compound & symmetry & case & theory & remark & C$_Q$(¹⁷O) [MHz] & Voronoi spin population of the atom [electrons] \\
\hline
monoclinic HfO$_2$ & P2$_1$/c, No. 14 & complex formed by an Al-for-Hf substitution and the H interstitial, charge -1, spin 1/2, about C1 symmetry, nucleus: O with 4 Hf at 2.13 to 2.24 Å, 3.87 Å from the atom with the most spin & r2SCAN on HSE06 geometries & this charge is never the stable one & -0.82 & 0.044 \\
alpha-Al2O3 & R-3c & Si on Al's site next to a vacancy of O, charge 0, spin 1/2, about C1 symmetry, nucleus: O with 4 Al at 1.84 to 2.04 Å, 4.18 Å from the atom with the most spin & r2SCAN on HSE06 geometries & this charge is never the stable one & 2.42 & 0.052 \\
alpha-quartz SiO$_2$ & - & Cr-for-Si substitution, charge 0, spin 1, about C2 symmetry, nucleus: O with 2 Si at 1.61 to 1.62 Å, 3.53 Å from the atom with the most spin, mean of 2 alike & r2SCAN on HSE06 geometries & - & -5.18 & 0.001 \\